compound	space group	case	functional	remark	calculated maximum bandgap in the neighbourhood of the Fermi energy [eV]	calculated energy gap between occupied and unoccupied states [eV]
Li8TeSe3O16	P2, monoclinic	V_Li[0] (site 3 of 5), 28-atom cell	mBJ	doubtful: the cell, or its vacuum, may be too small for this result	3.265	3.265